DFT results

BaIr4Bi12 (space group Im-3, no. 204) / r2SCAN+rVV10 / Bader volume averaged over Ba sites 27.2 Å3 / Bader volume averaged over Ir sites 23.8 Å3 / Bader volume averaged over Bi sites 28.9 Å3
Pt7Zn (space group Fm-3m) / r²SCAN / Bader volume averaged over Pt sites 15.8 Å3 / Bader volume averaged over Zn sites 9.9 Å3
La2NiPt4As3 (space group P-4m2) / r²SCAN / Bader volume averaged over La sites 20.8 Å3 / Bader volume averaged over Ni sites 13.0 Å3 / Bader volume averaged over Pt sites 21.3 Å3 / Bader volume averaged over As sites 17.1 Å3
Ag2CdSiSe3S (space group Cm, no. 8) / r2SCAN+rVV10 / Bader volume averaged over Ag sites 22.7 Å3 / Bader volume averaged over Cd sites 21.6 Å3 / Bader volume averaged over Si sites 8.0 Å3 / Bader volume averaged over Se sites 31.0 Å3 / Bader volume averaged over S sites 26.7 Å3
HfGa12 (space group Im-3) / r²SCAN / Bader volume averaged over Hf sites 15.0 Å3 / Bader volume averaged over Ga sites 18.0 Å3
Ti4Nb3Pd (space group Pmmm, no. 47) / r²SCAN / Bader volume averaged over Ti sites 11.9 Å3 / Bader volume averaged over Nb sites 21.6 Å3 / Bader volume averaged over Pd sites 22.6 Å3
ZrNb3C4 (space group Cmmm) / r²SCAN / Bader volume averaged over Zr sites 10.8 Å3 / Bader volume averaged over Nb sites 11.1 Å3 / Bader volume averaged over C sites 12.3 Å3
TiIrAl (space group P63/mmc, no. 194) / r²SCAN / Bader volume averaged over Ti sites 10.0 Å3 / Bader volume averaged over Ir sites 28.2 Å3 / Bader volume averaged over Al sites 6.3 Å3
BaCuFeF7 (space group C2) / r2SCAN+U / Bader volume averaged over Ba sites 23.3 Å3 / Bader volume averaged over Cu sites 8.8 Å3 / Bader volume averaged over Fe sites 7.2 Å3 / Bader volume averaged over F sites 13.1 Å3
CrPa4O10 (space group P-1, no. 2) / r²SCAN / Bader volume averaged over Cr sites 10.8 Å3 / Bader volume averaged over Pa sites 15.6 Å3 / Bader volume averaged over O sites 12.3 Å3
MnRu2As (space group Fm-3m, no. 225) / r²SCAN / Bader volume averaged over Mn sites 9.6 Å3 / Bader volume averaged over Ru sites 15.3 Å3 / Bader volume averaged over As sites 13.9 Å3
ScCoNiSi2 (space group I-4m2, no. 119) / r²SCAN / Bader volume averaged over Sc sites 10.8 Å3 / Bader volume averaged over Co sites 13.7 Å3 / Bader volume averaged over Ni sites 13.7 Å3 / Bader volume averaged over Si sites 15.0 Å3